Computed values

We ran DD-r²SCAN on Ga on Si's site next to Mg on Si's site in α-quartz SiO2 [P3221] (in its lowest form at each charge) (remark: the pair may not be bound; depends on the cell's size; its two charges lie on unlike sites or axes; not checked against measurements) and found that its linear pressure coefficient of ε(-1/-2) − E$_{VBM}$ is -38 meV/GPa and its pressure derivative of the (-1/-2) level depth below the conduction-band minimum is 167 meV/GPa.